Mn2Rh3Ge in P-3m1, trigonal, neutral Rh-on-Ge antisite defect (Rh_Ge), 36-atom supercell, referenced to the pure elements; PBEsol; E_form 2.34 eV
La2PdCu3Ge4 in P-4m2, neutral Cu vacancy (5-fold site), 30-atom cell, from the pure elements; r²SCAN+SOC (remark: doubtful: it includes the strain energy of another functional's geometry); E_form 0.95 eV
Ga3B3NAs5 in P2, monoclinic, neutral As monovacancy (V_As) (site 1 of 3), 24-atom supercell, referenced to the pure elements; LDA (remark: doubtful: it includes the strain energy of another functional's geometry); E_form 0.71 eV
Pb2CdSSe2 in I4mm, tetragonal, neutral interstitial Pb (Pb_i), 30-atom supercell, referenced to the pure elements; r²SCAN+SOC (remark: doubtful: it includes the strain energy of another functional's geometry); E_form 2.66 eV
MgRuCo2C in P4/mmm, neutral Mg-on-Co antisite, 30-atom cell, from the pure elements; BEEF-vdW (remark: doubtful: it includes the strain energy of another functional's geometry); E_form 0.67 eV
OsO2Cl2, neutral Cl-on-Os antisite defect (Cl_Os) in a sheet, 20-atom supercell, referenced to the pure elements; r2SCAN (remark: doubtful); E_form 10.09 eV
filled skutterudite ThFe4P12, neutral P monovacancy (V_P), 34-atom supercell, referenced to the pure elements; r2SCAN; E_form 3.84 eV
Hg2Zn2Se3Te in P-4m2, neutral Zn-on-Se antisite (next to 4 Zn), 32-atom cell, from the pure elements; PET-OMat-S (machine-learned potential); E_form 3.29 eV
BaZnOS in Pca21, neutral S vacancy, 32-atom cell, from the pure elements; SevenNet-l3i5+D3(BJ) (machine-learned potential); E_form 3.75 eV
TaNb5As2P4 in P1, triclinic, neutral As-on-Nb antisite defect (As_Nb) (site 5 of 5), 48-atom supercell, referenced to the pure elements; r2SCAN; E_form 4.48 eV
Sn2Ge5Si in Pmm2, orthorhombic, neutral Ge monovacancy (V_Ge) (site 3 of 5), 32-atom supercell, referenced to the pure elements; r2SCAN (remark: doubtful); E_form 2.44 eV
Ge7S2Se2Te3 in Cm, monoclinic, neutral Se monovacancy (V_Se) (site 1 of 2), 56-atom supercell, referenced to the pure elements; PET-OMAD-S (machine-learned potential); E_form 2.24 eV
SnGeSi4N8 in I-4, tetragonal, neutral interstitial Ge (Ge_i), 28-atom supercell, referenced to the pure elements; LDA (remark: doubtful: it includes the strain energy of another functional's geometry); E_form 6.44 eV
NaAg3HfS4 in P-43m, cubic, neutral Hf monovacancy (V_Hf), 36-atom supercell, referenced to the pure elements; SCAN+rVV10 (remark: doubtful: it includes the strain energy of another functional's geometry); E_form 8.34 eV
InGaPAs in P2, monoclinic, neutral In-on-As antisite defect (In_As) (site 2 of 2), 24-atom supercell, referenced to the pure elements; MS1 (remark: doubtful: it includes the strain energy of another functional's geometry); E_form 2.22 eV
Nb6C3N in R3, rhombohedral, neutral C-on-N antisite defect (C_N), 40-atom supercell, referenced to the pure elements; vdW-DF-cx (remark: doubtful: it includes the strain energy of another functional's geometry); E_form 1.82 eV
In2Ga3P4As in Cm, monoclinic, neutral In monovacancy (V_In) (next to 3 As and 1 P), 30-atom supercell, referenced to the pure elements; vdW-DF3-opt1 (remark: doubtful: it includes the strain energy of another functional's geometry); E_form 2.24 eV
CsNa2H3 in Immm, orthorhombic, neutral H monovacancy (V_H) (4-fold site), 30-atom supercell, referenced to the pure elements; r2SCAN; E_form 1.08 eV
MgAl4O7 in C2/c, monoclinic, neutral O monovacancy (V_O) (site 3 of 4), 48-atom supercell, referenced to the pure elements; SevenNet-0 (machine-learned potential); E_form 6.97 eV
Sc2Ni3Sn2 in R3m, rhombohedral, neutral Sc monovacancy (V_Sc) (13-fold site), 28-atom supercell, referenced to the pure elements; MACE-MPA-0 (machine-learned potential); E_form 3.24 eV
CaSn2Bi2 in Cmcm, orthorhombic, neutral interstitial Bi (Bi_i), 30-atom supercell, referenced to the pure elements; r²SCAN+D3(BJ) (remark: doubtful: it includes the strain energy of another functional's geometry); E_form 0.42 eV
Ge7SSe5Te in Cm, monoclinic, neutral interstitial Ge (Ge_i), 42-atom supercell, referenced to the pure elements; LDA (remark: doubtful: it includes the strain energy of another functional's geometry); E_form 1.80 eV
La3Zn2Sn2 in Immm, orthorhombic, neutral interstitial Sn (Sn_i), 35-atom supercell, referenced to the pure elements; BEEF-vdW (remark: doubtful: it includes the strain energy of another functional's geometry); E_form 0.19 eV
VHfTaC3 in P3m1, trigonal, neutral vanadium monovacancy (v_V) (site 1 of 2), 48-atom supercell, referenced to the pure elements; MACE-MPA-0 (machine-learned potential); E_form 5.10 eV